* m-HfO<sub>2</sub> (011) slab in vacuum (P21/c, 8 cation layers), each face with 3 extra O in peroxide form per 37 Å² surface cell: one-shot HSE06 on r2SCAN+rVV10 orbitals and geometries (remark: this method missed its lab check; the k-mesh can miss a band edge) bulk-referenced ionization potential on the side with the higher vacuum level 9.71 eV, ionisation potential from the bulk valence band maximum at the lower-vacuum-level face 8.47 eV
* a (100) superlattice of rutile TiO2 and SiO2, 3 and 3 cation planes in turn, stress-free, space group P2/m, the ideal rutile cell's axes, single domain at 0 K and fixed strain: r2SCAN+rVV10 with PBEsol's Born charges and ε∞ (remark: this method missed its lab check; undoped rutile TiO2 comes out much too soft) mean static dielectric constant ε<sub>0</sub> 42.9, out-of-plane static relative permittivity 22.9, static dielectric constant along a 22.9, static κ along the b axis 30.3, static dielectric constant along c 75.5
* amorphous 1:3:2 indium-gallium-zinc oxide, 21 O atoms (those within 4 Å of the defect) at an O vacancy holding one H (charge -1; as H on metal; the missing O was bonded to 3 Ga; nearest metals Ga at 1.4 Å, In at 2.1 Å, Zn at 2.4 Å, Ga at 3.3 Å and Ga at 3.4 Å): r²SCAN (remark: not checked against measurements; a learned potential made the glass; metals trap two of the electrons, and in HSE06 such forms are almost never as stable as charge +1; without the cell's charged background, about 0.2 eV higher per unit of positive charge) average initial-state O 1s BE shift vs. the same atoms in the defect-free cell -0.22 eV
* amorphous 3:1:2 indium-gallium-zinc oxide, O atom (bonded to 3 In and 1 Zn; 2.90 Å from the defect) at interstitial H (charge -1; as a hydroxyl; nearest metals Zn at 2.3 Å, Ga at 2.4 Å, Zn at 2.7 Å, In at 2.8 Å and Ga at 2.8 Å): HSE06 on r2SCAN geometries (remark: such values missed their lab check; a learned potential made the glass; it may ionize in a larger cell; metals trap two of the electrons, and in HSE06 such forms are almost never as stable as charge +1; includes a lasting rearrangement of the glass) NQCC C_Q for ¹⁷O 1.75 MHz
* amorphous Al2O3 between TiN(001) electrodes with 5.2 more O per nm², model's 10 O atoms bonded to one Al and one Ti in the amorphous Al2O3 in a stack: PBEsol on r2SCAN geometries (remark: atoms' shifts narrowly missed their lab check; one small model of the interface; the stack has a lower, rebuilt form; the shift's zero is unsure by a few tenths of an eV) average O 1s binding energy shift without final-state screening, with zero at the mean line in amorphous Al<sub>2</sub>O<sub>3</sub> at a distance of 3 to 5.5 Å from the metal 0.27 eV, minimum initial-state O 1s binding energy minus the mean value in the amorphous Al<sub>2</sub>O<sub>3</sub> layer 3–5.5 Å from the metal 0.11 eV, maximum initial-state O 1s core-level shift relative to the mean line in amorphous Al<sub>2</sub>O<sub>3</sub> 3 to 5.5 Å from the metal 0.45 eV
* fluorinated monoclinic ZrO2(-111), with 18.0 F per nm², reaction Zr* + 4 F* + 3 HNMe2(g) → Zr vacancy + ZrF(NMe2)3(g) + 3 HF(g) at a top Zr atom (originally bonded to already come out onto the surface, 6.4 Å from its site, and has 6 F), in a rebuilt form of the surface, 1.33 nm² cell: HSE06-D3(BJ)//r2SCAN+rVV10 (remark: r2SCAN+rVV10 missed its lab check on which materials etch; the surface has many rebuilt forms, and lower ones may exist; the surface is metastable, as it has a lower form) overall reaction energy per atom removed 5.81 eV
* uptake of one C<sub>2</sub>H<sub>2</sub>O<sub>4</sub> molecule by [Si(C<sub>2</sub>HO<sub>4</sub>)(OH)<sub>3</sub>(H<sub>2</sub>O)](aq) to produce [Si(C<sub>2</sub>O<sub>4</sub>)<sub>2</sub>(H<sub>2</sub>O)<sub>2</sub>](aq) with loss of 2 H<sub>2</sub>O, ligand, in any protonation state: oxalate: ωB97M-V/SMD//B3LYP-D4 with 12 explicit outer waters plus a DLPNO-CCSD(T) correction found without them (remark: not checked against measurements, and ωB97M-V/SMD's mean absolute error on binding constants is 1.8 log units) log K value for the reaction at 25 °C 8.8
* amorphous Ga-Zn oxide (Ga:Zn = 1:1), H atom (neighbours Ga at 1.63 Å (which has 4 O), Zn at 1.86 Å (4 O); nearest O at 2.52 and 2.54 Å) at an O vacancy holding one H (charge 0; as H on metal; the missing O was bonded to 2 Ga and 1 Zn; nearest metals Zn at 1.8 Å, Ga at 1.9 Å, Zn at 2.5 Å, Ga at 2.8 Å and Ga at 3.3 Å): r²SCAN (remark: not checked against measurements; a learned potential made the glass; this form is never the stable one in HSE06) isotropic part of the ¹H hyperfine tensor 7.2 MHz, A<sub>min</sub>(¹H) (hyperfine principal value of smallest magnitude) 6.1 MHz, intermediate-magnitude principal value of the ¹H hyperfine tensor 6.2 MHz, A<sub>max</sub>(¹H) (hyperfine principal value of largest magnitude) 9.3 MHz
* gaseous OsO3F, name: fluorotrioxoosmium: ωB97M-V without VV10//ωB97X-D3(BJ) (remark: not checked against measurements) rotationally averaged electronic polarisability in the static limit 7.01 Å^3
* HfO<sub>2</sub> (polar orthorhombic Pca2₁) doped with Er on 12.5% of the cation sublattice and charge-balanced by vacancies on 3.12% of O sites, stress-free, single Hf<sub>28</sub>Er<sub>4</sub>O<sub>62</sub> special quasirandom structure, collective polarization reversal through the Pbcm intermediate with oxygen crossing the cation planes: r2SCAN+rVV10 (remark: this method missed its lab check; real films switch at far lower fields) homogeneous-switching coercive field from the path's steepest slope, forward 23.1 MV/cm, E<sub>c</sub> (intrinsic, max. path slope, backward) 29.9 MV/cm
* the aqueous reaction HF + P(O)(OH)2(OP(O)(OH)2) → P(O)F(OH)2 + H3PO4, undissociated molecules at 1 mol/L in pure water, no explicit solvent: ωB97M-V/C-PCM//B3LYP-D4 (remark: checked against only a few measurements) change in Gibbs energy on reaction at 25 °C -29.7 kJ/mol
* clean tungsten (110) surface, reaction SiH2I2 → SiH2I* + I* at a full inhibitor layer of (dimethylamino)trimethylsilane (bound by SiMe3(NMe2) → SiC5H14N* + ½ H2; 2.0 per nm²), less one molecule per cell,, lateral cell area 1.48 nm², under 10 Pa of gas: transition-state theory on optB88-vdW//r2SCAN+rVV10 (remark: not checked against measurements; an upper limit; with estimated vibrations) base-10 logarithm of the reactive sticking coefficient, 400 °C 0.0
* NbPSe in Immm, r²SCAN geometry, a < b < c setting: r2SCAN + Boltzmann transport with a constant mean free path (remark: this method missed its lab check; so anisotropic that a polycrystal's value can lie far from the mean) 1/(e·abs(mean R<sub>H</sub>)) at 295 K 1.44 ×10²² cm⁻³, μ<sub>Hall</sub>/ℓ (T = 295 K, MFP ℓ in nm) 1.79 cm² V⁻¹ s⁻¹
* single gas-phase pair of neutral Ca and Pd atoms, lowest-energy electronic solution found, interaction potential in units of the bare nucleus–nucleus Coulomb energy: scalar-relativistic r2SCAN (remark: not checked against measurements) screening function at r = 2 Å -0.000348
* fluorinated bixbyite Y<sub>2</sub>O<sub>3</sub>(111) with 3.1 F/nm², reaction Y(acac)3* → Y vacancy + Y(acac)3(g) at a top Y atom (originally bonded to 3 O and 3 F), 1.94 nm² supercell: HSE06-D3(BJ)//r2SCAN+rVV10 (remark: not checked against measurements; a state may be metastable) energy required for desorption of the etch product 6.43 eV
* magnesium oxide in Fm-3m, phosphorus-on-magnesium substitution, charge state +1: HSE smallest eigenvalue of the on-site force-constant matrix of P 24.1 eV/Å², intermediate principal value of the onsite force-constant tensor Φ<sub>ii</sub> of the phosphorus atom 24.1 eV/Å², on-site IFC of P (stiffest axis) 26.6 eV/Å²
* single gas-phase pair of neutral Ca and Zr atoms, lowest electronic state found, relative to the separated-atom limit: scalar-relativistic r2SCAN (remark: not checked against measurements; r2SCAN's free Zr atom has a configuration that isn't the lowest in CCSD(T)) interaction energy at a separation of 1 Å 130.2 eV, interaction energy at a separation of 1.1 Å 86.04 eV, interaction energy at a separation of 1.2 Å 56.91 eV, interaction energy at a separation of 1.3 Å 38.00 eV, interaction energy at a separation of 1.4 Å 25.35 eV, interaction energy at a separation of 1.5 Å 16.77 eV
* wurtzite gallium nitride in P6<sub>3</sub>mc, vacancy-germanium pair (V<sub>Ga</sub>–Ge<sub>Ga</sub>), in the lowest-energy configuration along its migration path: r²SCAN (remark: a rival form or path lies close; not checked against measurements) relaxation volume in charge state -2 with the Fermi level at the valence band maximum 1.5 Å^3, relaxation volume at charge -2, Fermi level at the bottom of the conduction band -10.0 Å^3
* the gas-phase dissociative ionization e⁻ + PhNMe2 → C8H10N (SMILES [CH2]N(C)c1ccccc1) + H⁺ + 2 e⁻, parent molecule: N,N-dimethylaniline: r2SCAN-D4//ωB97X-D3(BJ) thermodynamic energy threshold E<sub>thr</sub> at 0 K 17.22 eV
* bare, unpassivated amorphous InGaZnO<sub>4</sub>, N atom (bonded to 2 C and Ti, and to Zn of the surface) of intact adsorbed Ti(NMe2)4, adsorbed at a surface density of 0.86 × 10¹⁴ per cm²: r2SCAN ΔSCF on r2SCAN+rVV10 geometries (remark: not checked against measurements; one small patch, and a learned potential made the glass; at best metastable, as a reacted form is lower) N 1s photoemission binding-energy shift ΔE<sub>b</sub> from the N site bonded to 2 C and Ti in an isolated TDMAT molecule 1.43 eV, initial-state part of the N 1s shift (relative to N bonded to 2 C and Ti in gaseous Ti(NMe2)4) 2.48 eV, final-state (screening) part of the N 1s shift (relative to N bonded to 2 C and Ti in gaseous Ti(NMe2)4) -1.05 eV
* wurtzite GaN doped with 50% Sc on the cation sites, (0001) film, ε<sub>xx</sub> = ε<sub>yy</sub> = 0%, single SQS cell (Ga<sub>24</sub>Sc<sub>24</sub>N<sub>48</sub>): LDA (remark: not checked against measurements) piezoelectric coupling coefficient k<sub>t</sub>^2 31.9 %
* 0.5 ML O(3-fold hollow)/Mo(110)-(2×1), S atom (bonded to H and C, and to 2 Mo of the surface) of intact adsorbed EtSH, adsorbed at a surface density of 0.89 × 10¹⁴ per cm²: PBEsol ΔSCF on r2SCAN+rVV10 geometries (remark: its lab check passed, but had no case like this; at best metastable, as a reacted form is lower) S 2p3/2 BE (vs. E<sub>F</sub>, one-point calibration to experiment) 163.89 eV
* methylated amorphous SiO<sub>2</sub> with 2.8 Si-CH<sub>3</sub>/nm² and 1.4 OH/nm² (model of SiOCH), reaction O-H* + AsH3 → O-AsH2* + H2, lateral cell area 1.45 nm², under 10 Pa of gas: transition-state theory on optB88-vdW//r2SCAN+rVV10 (remark: not checked against measurements; one patch of a glass that a learned potential made; the slab may have a lower form) log10 of the rate coefficient for desorption of the gaseous product in s⁻¹ at 250 °C 12.3
* 4H-SiC(000-1) (rest of the surface covered with H), reaction H(g) + NH2* → NH* + H2(g) (abstraction by a radical) at a surface C atom, adsorbate on an adjacent C: H, cell area: 0.98 nm²: RPBE//r2SCAN+rVV10 (remark: r2SCAN+rVV10 missed its lab check on barriers; no saddle was found) largest energy rise from any state to any later state along the reaction coordinate, including product desorption 0.01 eV